DFT results

An O atom (of a hydroxyl; neighbours Zn at 1.96 Å (which has 4 O), Zn at 2.28 Å (5 O), In at 2.53 Å (6 O); H at 0.968 Å; 0.97 Å from the defect) at interstitial H (charge -1; as a hydroxyl; nearest metals Zn at 2.5 Å, In at 2.6 Å, Ga at 2.6 Å, Zn at 2.6 Å and Zn at 2.7 Å) in amorphous indium gallium zinc oxide with an atomic ratio of In:Ga:Zn = 2:1:2 was studied in LAK ΔSCF on r²SCAN geometries (remark: a learned potential made the glass; it may ionize in a larger cell; metals trap two of the electrons, and in HSE06 such forms are almost never as stable as charge +1; without the cell's charged background, about 0.2 eV higher per unit of positive charge), where its core-level O 1s binding-energy shift (relative to its element's mean in the defect-free film) equals 0.58 eV.

An O atom (bonded to C, and to Ru of the surface) of intact adsorbed CO2 on Ru(0001) with a quarter monolayer of atomic oxygen adsorbed at hcp hollows in a (2×2) arrangement (coverage 0.99 per nm²) was studied in PBEsol ΔSCF on r²SCAN+rVV10 geometries (remark: not checked against measurements), where its core-level O 1s binding-energy shift (relative to O bonded to C in gaseous CO2, after adding the adsorbate-free surface's work function) equals -1.96 eV.

An O atom (neighbours Zn at 1.97 Å (which has 4 O), Zn at 1.97 Å (4 O), Zn at 2.05 Å (4 O), In at 2.20 Å (6 O)) in a-InGaZnO<sub>4</sub> obtained at a quenching rate of 270 K ps⁻¹ (defect-free, quenched sample 4) was studied in r²SCAN ΔSCF (remark: not checked against measurements; a learned potential made the glass), where its core-level O 1s binding-energy shift (relative to its element's mean in the defect-free film) equals -0.10 eV.

An O atom (of a hydroxyl; neighbours Zn at 2.02 Å (which has 4 O), In at 2.13 Å (5 O), In at 2.52 Å (6 O); H at 1.014 Å; 1.01 Å from the defect) at interstitial H (charge +1; as a hydroxyl; nearest metals Zn at 2.5 Å, In at 2.5 Å, Ga at 2.6 Å, Zn at 2.7 Å and Zn at 3.0 Å) in amorphous indium gallium zinc oxide with an atomic ratio of In:Ga:Zn = 5:1:6 was studied in HSE06 ΔSCF on r²SCAN geometries (remark: a learned potential made the glass; includes a lasting rearrangement of the glass; without the cell's charged background, about 0.2 eV higher per unit of positive charge), where its core-level O 1s binding-energy shift (relative to its element's mean in the defect-free film) equals 1.19 eV.

Within HSE06 ΔSCF on r²SCAN geometries, an O atom (neighbours Zn at 1.94 Å (which has 4 O), Zn at 2.07 Å (4 O), Zn at 2.10 Å (4 O), In at 2.18 Å (4 O); 1.91 Å from the defect) at an O vacancy holding one H (charge -1; as H on metal; the missing O was bonded to 4 Zn; nearest metals Zn at 1.9 Å, Zn at 2.1 Å, Zn at 2.1 Å, Zn at 2.8 Å and Zn at 3.0 Å) in amorphous In-Ga-Zn oxide (In:Ga:Zn = 1:1:4) (remark: not checked against measurements; a learned potential made the glass; it may ionize in a larger cell; metals trap two of the electrons, and in HSE06 such forms are almost never as stable as charge +1; without the cell's charged background, about 0.2 eV higher per unit of positive charge) is found to have a core-level O 1s binding-energy shift (relative to its element's mean in the defect-free film) of -0.95 eV.

Within PBEsol ΔSCF on HSE06 geometries, an O atom (bonded to 4 Zr at 2.16 to 2.34 Å; 2.4 Å into the monoclinic ZrO2 from the interface) in a stack of monoclinic ZrO2(001) on amorphous SiO2 (remark: atoms' shifts narrowly missed their lab check; one small model of the interface) is found to have a core-level O 1s binding-energy shift (relative to the mean line inside the monoclinic ZrO2) of 0.22 eV, an initial-state part of the O 1s shift (relative to the mean line inside the monoclinic ZrO2) of 0.18 eV and a final-state (screening) part of the O 1s shift (relative to the mean line inside the monoclinic ZrO2) of 0.04 eV.

Within PBEsol ΔSCF on r²SCAN+rVV10 geometries, an O atom (in C4H10AlO4; bonded to C and Al; accepting an H bond from O) of the adsorbed product of the step O-AlMe(OiPr)* + O3 → O-Al(OiPr)(OOOMe)* (earlier: AlMe2(OiPr) monomer binds at O-H and loses Me as CH4) on α-cristobalite SiO2(101) with 4.9 single silanols per nm² (coverage 0.61 per nm²) (remark: not checked against measurements; the product may have lower forms) is found to have a core-level O 1s binding-energy shift (relative to O bonded to C and Al in gaseous AlMe2(OiPr)) of 0.29 eV.

Within HSE06 ΔSCF, an O atom (bonded to 3 Al at 1.77 to 2.01 Å; 4.1 Å from the defect's centre; 4.1 Å into the amorphous Al2O3 from the interface) at an O vacancy (charge +2; 5.2 Å into the amorphous Al2O3 from the interface) in a stack of amorphous Al<sub>2</sub>O<sub>3</sub> on an amorphous InGa<sub>3</sub>Zn<sub>2</sub>O<sub>8</sub> substrate (remark: atoms' shifts narrowly missed their lab check; one small model of the interface) is found to have a core-level O 1s binding-energy shift (relative to the same atom without the defect) of 1.99 eV.

Within r²SCAN ΔSCF, an O atom (neighbours Ga at 1.84 Å (which has 5 O), Zn at 1.98 Å (4 O), In at 2.11 Å (5 O), In at 2.35 Å (6 O)) in amorphous indium gallium zinc oxide with an atomic ratio of In:Ga:Zn = 1:1:2 (defect-free, quenched sample 3) (remark: not checked against measurements; a learned potential made the glass) is found to have a core-level O 1s binding-energy shift (relative to its element's mean in the defect-free film) of -0.08 eV.

Within PBEsol ΔSCF on r²SCAN+rVV10 geometries, an O atom (bonded to H and S) of intact adsorbed MeSO3H on adsorbate-free Mo (110) facet (coverage 0.89 per nm²) (remark: not checked against measurements; at best metastable, as a reacted form is lower) is found to have a core-level O 1s binding-energy shift (relative to O bonded to H and S in gaseous MeSO3H, after adding the adsorbate-free surface's work function) of -1.75 eV.

Within HSE06 ΔSCF, an O atom (bonded to 1 Al at 1.81 Å and 3 Zn at 2.01 to 2.11 Å; 0.5 Å into the ZnO from the interface) in a stack of amorphous Al<sub>2</sub>O<sub>3</sub> on the (11-20) surface of ZnO (remark: atoms' shifts narrowly missed their lab check; one small model of the interface) is found to have a core-level O 1s binding-energy shift (relative to the mean line inside the ZnO) of 0.61 eV.

A nitrogen-for-oxygen substitution next to a tin-for-zinc substitution (N<sub>O</sub>–Sn<sub>Zn</sub>) in wurtzite ZnO (charge +1, atom: O with 1 Sn at 2.00 Å and 3 Zn at 2.03 to 2.08 Å, 2.0 Å from the defect) was studied in r²SCAN ΔSCF (remark: such values missed their lab check), where its core-level O 1s binding-energy shift (relative to the perfect crystal) equals 1.17 eV, its initial-state part of the O 1s shift (relative to the perfect crystal) equals 1.30 eV and its final-state (screening) part of the O 1s shift (relative to the perfect crystal) equals -0.13 eV.

Within HSE06 ΔSCF, an O atom (bonded to 3 Al at 1.84 to 1.90 Å; 3.0 Å from the defect's centre; 5.3 Å into the amorphous Al2O3 from the interface at the Ga face (0001) of Al0.25Ga0.75N) at an O vacancy (charge 0; 4.8 Å into the amorphous Al2O3 from the interface at the Ga face (0001) of Al0.25Ga0.75N) in a stack of Al<sub>0.25</sub>Ga<sub>0.75</sub>N(0001) with an overlayer of Al<sub>2</sub>O<sub>3</sub> (remark: atoms' shifts narrowly missed their lab check; one small model of the interface; the glass has partly ordered; atoms move off their sites) is found to have a core-level O 1s binding-energy shift (relative to the mean line inside the amorphous Al2O3 without the defect) of 0.03 eV.

Within r²SCAN ΔSCF on HSE06 geometries, an O atom (bonded to 2 Si at 1.62 to 1.66 Å with an angle of 145°; 3.4 Å from the defect's centre; 0.5 Å into the amorphous SiO2 from the interface) at a Si dangling bond (backed by three Si, a centre of the Pb family) (charge 0; spin moment 1 μB; 1.0 Å into the Si from the interface) in a stack of nitrided SiO<sub>2</sub> film on the Si(110) substrate (remark: atoms' shifts narrowly missed their lab check; one small model of the interface; the mean of any spin-split line) is found to have a core-level O 1s binding-energy shift (relative to the mean line inside the amorphous SiO2 without the defect) of -0.67 eV.

Within HSE06 ΔSCF on r²SCAN geometries, a fluorine-for-oxygen substitution next to a missing oxygen atom (F<sub>O</sub>–v<sub>O</sub>) in hafnon (HfSiO<sub>4</sub>) (charge +1, atom: O with 1 Si at 1.65 Å and 2 Hf at 2.12 to 2.24 Å, 2.4 Å from the defect) (remark: such values missed their lab check) is found to have a core-level O 1s binding-energy shift (relative to the perfect crystal) of 0.45 eV.

Within PBEsol ΔSCF on r²SCAN+rVV10 geometries, an O atom (in O2; bonded to O, and to As of the surface) of reacted O3 (split into O2 (on As and Ga) and O (on Ga)) on bare GaAs (110) substrate (coverage 0.74 per nm²) (remark: not checked against measurements; other products may be lower; less sure, as electrons probably drifted into a level that the hole pulls down) is found to have a core-level O 1s binding-energy shift (relative to O bonded to O in gaseous O3) of -5.33 eV.

Within PBEsol ΔSCF on r²SCAN geometries, an oxygen-for-sulfur substitution next to a missing molybdenum atom (O<sub>S</sub>–v<sub>Mo</sub>) in 2H-MoS<sub>2</sub> (2H polytype, at the measured lattice, charge -2, atom: O with 2 Mo at 1.91 to 2.00 Å, part of the defect) (remark: such values missed their lab check) is found to have a core-level O 1s binding-energy shift (relative to O on S's site at charge 0) of -1.85 eV.

A germanium-for-zirconium substitution next to a fluorine interstitial (Ge<sub>Zr</sub>–F<sub>i</sub>) in m-ZrO<sub>2</sub> (charge -1, on the O site with 3 Zr at 2.05 to 2.16 Å, atom: O with 1 Ge at 1.83 Å and 3 Zr at 2.26 to 2.44 Å, 1.8 Å from the defect) was studied in r²SCAN ΔSCF (remark: such values missed their lab check), where its core-level O 1s binding-energy shift (relative to the same site in the perfect crystal) equals 0.55 eV, its core-level O 1s binding-energy shift (relative to the mean over O's sites in the perfect crystal) equals 0.77 eV, its initial-state part of the O 1s shift (relative to the same site in the perfect crystal) equals 0.49 eV and its final-state (screening) part of the O 1s shift (relative to the same site in the perfect crystal) equals 0.06 eV.

An O atom (neighbours Ga at 2.01 Å (which has 4 O), Ga at 2.01 Å (4 O), Zn at 2.06 Å (4 O), Zn at 2.14 Å (4 O); 2.21 Å from the defect) at an O vacancy (charge +2; the missing O was bonded to 1 In, 1 Ga and 2 Zn; nearest metals Zn at 2.1 Å, Zn at 2.2 Å, In at 2.4 Å, Ga at 2.5 Å and In at 3.0 Å) in amorphous indium gallium zinc oxide with an atomic ratio of In:Ga:Zn = 2:1:3 was studied in HSE06 ΔSCF on r²SCAN geometries (remark: not checked against measurements; a learned potential made the glass; without the cell's charged background, about 0.2 eV higher per unit of positive charge), where its core-level O 1s binding-energy shift (relative to its element's mean in the defect-free film) equals 1.23 eV.

An O atom (bonded to 1 Si at 1.57 Å and 1 Al at 1.71 Å with an angle of 153°; 0.4 Å into the amorphous Al2O3 from the SiO2/Al2O3 interface nearest the channel's upper face) in a stack of Al<sub>2</sub>O<sub>3</sub>/SiO<sub>2</sub> bilayer on (001) silicon was studied in r²SCAN ΔSCF on HSE06 geometries (remark: atoms' shifts narrowly missed their lab check; one small model of the interface; includes this model's interface dipole), where its core-level O 1s binding-energy shift (relative to the mean line inside the amorphous SiO2 on the channel's upper face) equals -0.44 eV.

An O atom (bonded to 3 Hf at 2.12 to 2.18 Å and 1 Ti at 2.25 Å; 5.1 Å from the defect's centre; 2.2 Å into the monoclinic HfO2(010) from the electrode's outer plane) at an O vacancy (4.2 Å into the monoclinic HfO2(010) from the electrode's outer plane) in a stack of (010)-oriented monoclinic HfO<sub>2</sub> between two (001)-oriented TiN electrodes was studied in r²SCAN ΔSCF (remark: atoms' shifts narrowly missed their lab check; one small model of the interface; the stack has a lower, rebuilt form; atoms move off their sites), where its core-level O 1s binding-energy shift (relative to the same atom without the defect) equals 0.85 eV.

An O atom (bonded to H and O, and to Ti of the surface) of intact adsorbed H2O2 on bare TiN (100) substrate (coverage 0.86 per nm²) was studied in r²SCAN ΔSCF on r²SCAN+rVV10 geometries (remark: not checked against measurements; at best metastable, as a reacted form is lower), where its core-level O 1s binding-energy shift (relative to O bonded to H and O in gaseous H2O2, after adding the adsorbate-free surface's work function) equals -4.60 eV, its initial-state part of the O 1s shift (relative to O bonded to H and O in gaseous H2O2, after adding the adsorbate-free surface's work function) equals 0.54 eV and its final-state (screening) part of the O 1s shift (relative to O bonded to H and O in gaseous H2O2, after adding the adsorbate-free surface's work function) equals -5.14 eV.

Within HSE06 ΔSCF on r²SCAN geometries, an aluminum-for-gallium substitution next to a missing gallium atom (Al<sub>Ga</sub>–v<sub>Ga</sub>) in beta-Ga<sub>2</sub>O<sub>3</sub> (charge -3, on the Ga site with 4 O at 1.84 to 1.87 Å, atom: O with 1 Al at 1.87 Å and 2 Ga at 1.91 Å, 1.8 Å from the defect) (remark: such values missed their lab check) is found to have a core-level O 1s binding-energy shift (relative to the same site in the perfect crystal) of -1.90 eV and a core-level O 1s binding-energy shift (relative to the mean over O's sites in the perfect crystal) of -2.13 eV.

An O atom (in C7H6O; bonded to C, and to Si of the surface) of reacted benzaldehyde (inserted into a surface Si-Si bond) on silicon (100) surface in the 2×1 reconstruction with one chlorine atom bonded to each dimer atom (coverage 0.85 per nm²) was studied in HSE06 ΔSCF on r²SCAN+rVV10 geometries (remark: not checked against measurements; other products may be lower), where its core-level O 1s binding-energy shift (relative to O bonded to C in gaseous benzaldehyde) equals -0.11 eV.